Calculated properties

formula; space group; theory; remark; result
ErFeC2; Amm2; r2SCAN; -; "elastic constant (C11) 199 GPa; elastic constant (C12) 65.6 GPa; elastic constant (C13) 102 GPa; elastic constant (C22) 414 GPa; elastic constant (C23) 142 GPa; elastic constant (C33) 324 GPa"
ZnAlSn; P4/nmm; r2SCAN; metallic, and in good metals electrons carry most of the heat; "bulk over shear modulus 4.05; longitudinal sound speed 3.83 km/s; transverse sound speed 1.65 km/s; mean sound speed 1.87 km/s; Debye temperature 206 K; minimum lattice thermal conductivity 0.55 W/(m K)"
strontium zinc oxide; I-42d, tetragonal; r2SCAN + SOC; -; "valence spin splitting 0.00 meV; conduction spin splitting 0.00 meV"
SmRu2B2; Fddd, orthorhombic; r2SCAN; -; "interband ε2 (0.5 eV) 43; interband ε2 (0.75 eV) 26; interband ε2 (1 eV) 21; interband ε2 (1.25 eV) 22; interband ε2 (1.5 eV) 22; interband ε2 (2 eV) 24"
UFe2B6; Immm, orthorhombic; r2SCAN; -; calculated band gap 0.00 eV
CsReH2Cl8; P-1, triclinic; r2SCAN+rVV10; -; mean spins with what they induce (Re) 2 μB
BiZr4Te3; Pmmn, orthorhombic; r2SCAN+rVV10; -; "absorption of a small sphere in water (400 to 700 nm) 14 μm²/μm³; absorption of a small sphere in water (700 to 1350 nm) 4.8 μm²/μm³"
Sr2Al3Si; R-3m, rhombohedral; r2SCAN; -; resistivity times mean free path along worst axis 20.2 ×10⁻¹⁶ Ω m²
Na7O2Br3; I4/mmm, tetragonal; r2SCAN shifted to the HSE06 gap; -; "onset of direct absorption at 1 per μm 3.45 eV; calculated onset above band gap 0.04 eV; onset of direct absorption at 10 per μm 5.50 eV; direct absorption at 589 nm 0.00 per μm; efficiency of an ideal solar cell 0.5 μm thick by direct absorption 1.4 %"
ZrNbFe4; F-43m; r2SCAN; -; "log moment slope with log volume 1.31; hydrostatic bulk modulus 151 GPa"
bulk Janus 2H-molybdenum sulfide selenide; -; r2SCAN+rVV10 shifted to the HSE06 gap; -; "refractive index at 589 nm (across c) 5.11; refractive index at 589 nm (along c) 3.32"
YCu3Te3; R-3, rhombohedral; r2SCAN + SOC; -; "valence split off energy 0.57 eV; valence spin splitting 0.00 meV; valence spin splitting coefficient α 0.00 eV Å; conduction spin splitting 0.00 meV; conduction spin splitting coefficient α 0.00 eV Å"
LaOs4B4; P4_2/n, tetragonal; r2SCAN; -; "nearest neighbours (B–B) 1.79 Å; nearest neighbours (Os–B) 2.14 Å; nearest neighbours (La–B) 2.94 Å"
Fe5As; Cmmm, orthorhombic; r2SCAN; -; states at the Fermi level 0.66 per eV per atom
UCl3F; C2/m, monoclinic; r2SCAN+rVV10; -; "mean Bader basin volume (U) 17.6 Å³; mean Bader basin volume (Cl) 27.8 Å³; mean Bader basin volume (F) 15.5 Å³"
VCrAs4; Cm, monoclinic; r2SCAN; -; "shear modulus 82.4 GPa; Young's modulus 192 GPa; Poisson ratio 0.16; density 6.90 g/cm³; hydrostatic bulk modulus 94.7 GPa; universal anisotropy index 0.22"
TlCrMo2O8; Pnma, orthorhombic; r2SCAN+U; -; "energy above hull 0.0 meV/atom; density 5.14 g/cm³; formation energy with spin-orbit coupling -1.930 eV/atom"
MgAu5Zn6; Immm, orthorhombic; r2SCAN; -; "mean Bader charge (Mg) 1.61 e; mean Bader charge (Au) -0.83 e; mean Bader charge (Zn) 0.43 e"
Ca2YPt; P4mm; r2SCAN; -; "reflectance (450 nm) 46 %; reflectance (550 nm) 63 %; reflectance (633 nm) 69 %; reflectance (650 nm) 69 %"
Tl3TeF; Pm-3m; r2SCAN+rVV10 shifted to the HSE06 gap; -; "refractive index at long wavelengths 3.68; electronic permittivity 13.5; refractive index at 589 nm 3.91; onset of direct absorption at 1 per μm 1.12 eV; calculated onset above band gap 0.73 eV; onset of direct absorption at 10 per μm 1.56 eV"
NbW2; P-3m1; r2SCAN; -; volume 16.4 Å³/atom
ZrReSi; P-62m, hexagonal; r2SCAN; metallic, and in good metals electrons carry most of the heat; "electronic thermal conductivity by Wiedemann Franz at 300 K 16 W/(m K); bulk over shear modulus 1.59; longitudinal sound speed 6.21 km/s; transverse sound speed 3.63 km/s; mean sound speed 4.03 km/s; Debye temperature 476 K; minimum lattice thermal conductivity 1.2 W/(m K)"
AgAu3S2; R-3m; r2SCAN+rVV10; -; "gap slope with pressure -192 meV/GPa; calculated gap slope with log volume 6.54 eV; calculated least direct gap slope with log volume 6.51 eV; hydrostatic bulk modulus 34.1 GPa"
Sc4AgGa2Al; R-3m, rhombohedral; r2SCAN; -; resistivity times mean free path along worst axis 19.7 ×10⁻¹⁶ Ω m²
Na2CaV4O12; P4/nbm; r2SCAN; -; "energy above hull 0.0 meV/atom; cohesive energy 5.66 eV/atom; density 3.02 g/cm³"
SrTa2Ir2; I4/mmm, tetragonal; r2SCAN; -; mean interband ε2 from 800 to 2500 nm 25
Zr5AlSn2; I4/mcm; r2SCAN; -; "plasma frequency 2.32 eV; rms Fermi velocity 2.36 ×10⁵ m/s; resistivity times mean free path 24.1 ×10⁻¹⁶ Ω m²; lowest plasma frequency 1.87 eV; highest plasma frequency 3.02 eV; resistivity times mean free path along best axis 15.4 ×10⁻¹⁶ Ω m²"
DyNiZn; P-62m; r2SCAN; -; volume 17.4 Å³/atom
ScZr3Ni8; R3m, rhombohedral; r2SCAN; -; "interband ε2 (0.5 eV) 76; interband ε2 (0.75 eV) 62; interband ε2 (1 eV) 46; interband ε2 (1.25 eV) 53; interband ε2 (1.5 eV) 51; interband ε2 (2 eV) 25"
CaAg11Zn; C2/m; r2SCAN; -; "absorption of a small sphere in water (400 to 700 nm) 34 μm²/μm³; absorption of a small sphere in water (700 to 1350 nm) 1.6 μm²/μm³"
Hg2CdTe2S; Cmc2_1, orthorhombic; r2SCAN+rVV10; -; "electron mass (along a) 0.032 m_e; electron mass (along b) 0.037 m_e; electron mass (along c) 0.043 m_e"
YWO4; Cmmm, orthorhombic; r2SCAN+U; -; net magnetic moment 0.00 μB/atom